SiBr$_{3}$CH$_{3}$* → SiBr$_{2}$CH$_{3}$* + Br* on the Mo/Si-terminated (110) surface of tetragonal MoSi$_{2}$ by harmonic transition-state theory on optB88-vdW//rev-vdW-DF2 (remark: the same calculation in rev-vdW-DF2 missed its lab check on barriers; further bonds break past the saddle) → decadic logarithm of the forward rate coefficient in s⁻¹ at 200 °C 8.4, decadic logarithm of the forward rate coefficient in s⁻¹ at 300 °C 9.2, decadic logarithm of the forward rate coefficient in s⁻¹ at 400 °C 9.7, log₁₀(k_−1/s⁻¹), reverse step, per site with θ = 1 for each reacting adsorbate, T = 300 °C 4.7, log10 of the probability of reaction per surface impingement from the gas at 300 °C 0.0
reaction Al(N(CH$_{3}$)$_{2}$)3* + CuI* → Al(N(CH$_{3}$)$_{2}$)3I* + Cu* on Al/Cu-terminated η2-CuAl(001) (axes b < c < a) by harmonic transition-state theory on RPBE//rev-vdW-DF2 (remark: the barrier may be too low, as DFT didn't follow the whole path) → log10 k$_{fwd}$ (s⁻¹ per site, unit coverages) at 200 °C -2.6, log10 k$_{fwd}$ (s⁻¹ per site, unit coverages) at 300 °C -0.1, log10 k$_{fwd}$ (s⁻¹ per site, unit coverages) at 400 °C 1.7, log₁₀(k_−1/s⁻¹), reverse step, per site with θ = 1 for each reacting adsorbate, T = 300 °C 9.3
reaction Ru(C2H5)Cp(CO)2* → Ru(cyclo[CCHCHCHCH])(C2H5)(CO)2* + H* on Ru(10-15) precovered with 8.9 O per nm², supercell area of 1.69 nm² by harmonic transition-state theory on RPBE//rev-vdW-DF2 (remark: the layer rearranges into a higher form than its reference, and a lower one may exist; the layer has a lower arrangement that the search missed; the search may have missed a lower arrangement of the layer; may be too fast, as any rise to the separated fragments isn't counted) → decadic logarithm of the forward rate coefficient in s⁻¹ at 200 °C 5.1, decadic logarithm of the forward rate coefficient in s⁻¹ at 300 °C 6.6, decadic logarithm of the forward rate coefficient in s⁻¹ at 400 °C 7.6
reaction Al(CH3)2Cl* → Al(CH3)Cl* + CH3* on Al-terminated γ-TiAl(110) precovered with 17.5 F per nm², supercell area of 1.37 nm² by harmonic transition-state theory on RPBE//rev-vdW-DF2 (remark: the surface itself rearranges; the layer has a lower arrangement that the search missed; the barrier may be too high, as the path starts above the reactants' lowest state; the search may have missed a lower arrangement of the layer; may include a further rebuilding of the surface; DFT didn't follow the whole path; may be too fast, as any rise to the separated fragments isn't counted) → decadic logarithm of the forward rate coefficient in s⁻¹ at 200 °C 0.1, decadic logarithm of the forward rate coefficient in s⁻¹ at 300 °C 2.3, decadic logarithm of the forward rate coefficient in s⁻¹ at 400 °C 3.9
elementary step SiI$_{4}$* + * → SiI$_{3}$* + I* on Mo$_{5}$Si$_{3}$(110) with Si termination by harmonic transition-state theory on RPBE//rev-vdW-DF2 (remark: the barrier may be too low, as DFT didn't follow the whole path; it probably has a faster way to split) → decadic logarithm of the forward rate coefficient in s⁻¹ at 200 °C 9.0, decadic logarithm of the forward rate coefficient in s⁻¹ at 300 °C 9.7, decadic logarithm of the forward rate coefficient in s⁻¹ at 400 °C 10.1, log₁₀(k_−1/s⁻¹), reverse step, per site with θ = 1 for each reacting adsorbate, T = 300 °C 6.1, log10 of the probability of reaction per surface impingement from the gas at 300 °C -1.7
the reaction RhCl(PF3)2* → Rh(PF3)2* + Cl* on Rh(111) precovered with 5.1 C2H5 per nm², 1.57 nm² cell by harmonic transition-state theory on optB88-vdW//rev-vdW-DF2 (remark: the same calculation in rev-vdW-DF2 missed its lab check on clean surfaces' barriers; the barrier may be too high, as the path starts above the reactants' lowest state; no saddle was found on the path; may be too fast, as any rise to the separated fragments isn't counted) → decadic logarithm of the forward rate coefficient in s⁻¹ at 200 °C 10.0, decadic logarithm of the forward rate coefficient in s⁻¹ at 300 °C 10.7, decadic logarithm of the forward rate coefficient in s⁻¹ at 400 °C 11.1, log10 of the probability of reaction per impinging gas molecule at 300 °C, provided the layer does not block it 0.0
the reaction MoCp(CO)2(NO)* → MoCp(CO)2* + NO* on Mo(110) precovered with 9.1 NH per nm², 1.75 nm² cell by harmonic transition-state theory on RPBE//rev-vdW-DF2 (remark: the layer has a lower arrangement that the search missed; the layer rearranges into a higher form than its reference, and a lower one may exist; may be too fast, as any rise to the separated fragments isn't counted) → decadic logarithm of the forward rate coefficient in s⁻¹ at 200 °C 2.9, decadic logarithm of the forward rate coefficient in s⁻¹ at 300 °C 4.6, decadic logarithm of the forward rate coefficient in s⁻¹ at 400 °C 5.9, log10 of the probability of reaction per impinging gas molecule at 300 °C, provided the layer does not block it 0.0
decomposition of SiClN(CH$_{3}$)$_{2}$* to SiN(CH$_{3}$)$_{2}$* and Cl* on the Sc/Si-terminated (010) surface of ScSi indexed with c < a < b by harmonic transition-state theory on r²SCAN+rVV10//rev-vdW-DF2 (remark: the same calculation in rev-vdW-DF2 missed its lab check on barriers; the saddle is mainly another motion than the bond's breaking) → decadic logarithm of the forward rate coefficient in s⁻¹ at 200 °C 11.8, decadic logarithm of the forward rate coefficient in s⁻¹ at 300 °C 11.9, decadic logarithm of the forward rate coefficient in s⁻¹ at 400 °C 11.9, log₁₀(k_−1/s⁻¹), reverse step, per site with θ = 1 for each reacting adsorbate, T = 300 °C -2.5
dissociation of Ru(CH$_{3}$C(CH)C(CH$_{2}$)CH$_{3}$)(CO)$_{3}$* into Ru(CO)$_{3}$* and CH$_{3}$C(CH)C(CH$_{2}$)CH$_{3}$* on Al/Ru-terminated RuAl(110) by harmonic transition-state theory on optB88-vdW//rev-vdW-DF2 (remark: the same calculation in rev-vdW-DF2 missed its lab check on barriers; the barrier may be far too high, as the path may not begin at the reactant's lowest pose) → decadic logarithm of the forward rate coefficient in s⁻¹ at 200 °C 5.3, decadic logarithm of the forward rate coefficient in s⁻¹ at 300 °C 6.9, decadic logarithm of the forward rate coefficient in s⁻¹ at 400 °C 8.0, log₁₀(k_−1/s⁻¹), reverse step, per site with θ = 1 for each reacting adsorbate, T = 300 °C 5.6
reaction Al(CH$_{3}$)$_{3}$I* → Al(CH$_{3}$)$_{3}$* + I* on Al-terminated D023-ZrAl$_{3}$(110) by harmonic transition-state theory on rev-vdW-DF2 (remark: this method missed its lab check on barriers; an adsorbate has partly split; only an estimate, as no saddle converged) → decadic logarithm of the forward rate coefficient in s⁻¹ at 200 °C 11.7, decadic logarithm of the forward rate coefficient in s⁻¹ at 300 °C 11.9, decadic logarithm of the forward rate coefficient in s⁻¹ at 400 °C 12.1
reaction IrO(MeCp)* → IrO* + (MeCp)* on Ir(111) by harmonic transition-state theory on RPBE//rev-vdW-DF2 (remark: an adsorbate's ring lies on the surface, and has nearly left its metal; the path may rise further; only an estimate, as no saddle converged) → decadic logarithm of the forward rate coefficient in s⁻¹ at 200 °C 7.8, decadic logarithm of the forward rate coefficient in s⁻¹ at 300 °C 8.9, decadic logarithm of the forward rate coefficient in s⁻¹ at 400 °C 9.8
COH* dissociating to CO* + H* on Al/Cu-terminated θ-CuAl$_{2}$(101) by harmonic transition-state theory on RPBE//rev-vdW-DF2 → decadic logarithm of the forward rate coefficient in s⁻¹ at 200 °C 8.7, decadic logarithm of the forward rate coefficient in s⁻¹ at 300 °C 9.5, decadic logarithm of the forward rate coefficient in s⁻¹ at 400 °C 10.1, log₁₀(k_−1/s⁻¹), reverse step, per site with θ = 1 for each reacting adsorbate, T = 300 °C 0.8
reaction Al(iPr-amd)(C2H5)* → Al(iPr-amd)* + C2H5* on Al-terminated NiAl(100), iPr-amd: N,N'-diisopropylacetamidinate by harmonic transition-state theory on optB88-vdW//rev-vdW-DF2 (remark: the same calculation in rev-vdW-DF2 missed its lab check on barriers; the barrier may be far too high, as the top wasn't joined to the reactant; no saddle, as the path falls straight to the products) → decadic logarithm of the forward rate coefficient in s⁻¹ at 200 °C 2.9, decadic logarithm of the forward rate coefficient in s⁻¹ at 300 °C 5.0, decadic logarithm of the forward rate coefficient in s⁻¹ at 400 °C 6.5, log₁₀(k_−1/s⁻¹), reverse step, per site with θ = 1 for each reacting adsorbate, T = 300 °C 4.2
surface reaction Si$_{3}$H$_{8}$_ad → SiH$_{3}$SiHSiH$_{3}$_ad + H_ad on Si-terminated WSi$_{2}$(112) (tetragonal phase) in the presence of 12.9 coadsorbed O per nm², supercell area of 1.24 nm² by harmonic transition-state theory on RPBE//rev-vdW-DF2 (remark: the surface itself rearranges; it may split as it lands; may include a further rebuilding of the surface; the reactant is unbound in this method, so this means little) → decadic logarithm of the forward rate coefficient in s⁻¹ at 200 °C -3.4, decadic logarithm of the forward rate coefficient in s⁻¹ at 300 °C -0.7, decadic logarithm of the forward rate coefficient in s⁻¹ at 400 °C 1.1
elementary reaction Si$_{3}$H$_{8}$* → SiH$_{3}$SiHSiH$_{3}$* + H* on the Si-terminated (111) surface of C54-phase TiSi$_{2}$ at a preadsorbed I coverage of 5.9 nm⁻², supercell area of 1.36 nm² by harmonic transition-state theory on RPBE//rev-vdW-DF2 (remark: it may split as it lands; the layer has a lower arrangement that the search missed; the reactant is unbound in this method, so this means little) → decadic logarithm of the forward rate coefficient in s⁻¹ at 200 °C -6.9, decadic logarithm of the forward rate coefficient in s⁻¹ at 300 °C -3.8, decadic logarithm of the forward rate coefficient in s⁻¹ at 400 °C -1.5
H transfer to the surface (N(CH$_{3}$)$_{2}$* → CH$_{3}$NCH$_{2}$* + H*) on the Si-terminated Mo$_{3}$Si(110) slab with a preadsorbed O layer of 11.8 atoms nm⁻², supercell area of 1.35 nm² by harmonic transition-state theory on r²SCAN+rVV10//rev-vdW-DF2 (remark: the same calculation in rev-vdW-DF2 missed its lab check on clean surfaces' barriers; the surface itself rearranges; the layer has a lower arrangement that the search missed) → decadic logarithm of the forward rate coefficient in s⁻¹ at 200 °C 2.9, decadic logarithm of the forward rate coefficient in s⁻¹ at 300 °C 4.6, decadic logarithm of the forward rate coefficient in s⁻¹ at 400 °C 5.7
CO(a) → C(a) + O(a) over the Hf/N-terminated HfN(100) facet by harmonic transition-state theory on r²SCAN+rVV10//rev-vdW-DF2 (remark: the same calculation in rev-vdW-DF2 missed its lab check on barriers; the barrier may be too low, as DFT didn't follow the whole path) → decadic logarithm of the forward rate coefficient in s⁻¹ at 200 °C 5.5, decadic logarithm of the forward rate coefficient in s⁻¹ at 300 °C 6.5, decadic logarithm of the forward rate coefficient in s⁻¹ at 400 °C 7.2, log₁₀(k_−1/s⁻¹), reverse step, per site with θ = 1 for each reacting adsorbate, T = 300 °C 1.8, log10 of the probability of reaction per surface impingement from the gas at 300 °C 0.0
the reaction Si2H6* → 2 SiH3* on Ru/Si-terminated CsCl-type RuSi(110) precovered with 7.2 Cl per nm², 0.97 nm² cell by harmonic transition-state theory on r²SCAN+rVV10//rev-vdW-DF2 (remark: the same calculation in rev-vdW-DF2 missed its lab check on clean surfaces' barriers; the surface itself rearranges; the layer rearranges into a higher form than its reference, and a lower one may exist) → decadic logarithm of the forward rate coefficient in s⁻¹ at 200 °C 5.1, decadic logarithm of the forward rate coefficient in s⁻¹ at 300 °C 6.4, decadic logarithm of the forward rate coefficient in s⁻¹ at 400 °C 7.3, log₁₀(k_−1/s⁻¹), reverse step, per site with θ = 1 for each reacting adsorbate, T = 300 °C 6.8
the reaction SiI3OCH(CH2N(CH3)2)(CH3)* → SiI2OCH(CH2N(CH3)2)(CH3)* + I* on Ni/Si-terminated NiSi(010) (axes b < a < c) by harmonic transition-state theory on rev-vdW-DF2 (remark: this method missed its lab check on barriers; the surface itself rearranges; it probably has a faster way to split) → decadic logarithm of the forward rate coefficient in s⁻¹ at 200 °C 10.8, decadic logarithm of the forward rate coefficient in s⁻¹ at 300 °C 11.1, decadic logarithm of the forward rate coefficient in s⁻¹ at 400 °C 11.4, log₁₀(k_−1/s⁻¹), reverse step, per site with θ = 1 for each reacting adsorbate, T = 300 °C -4.4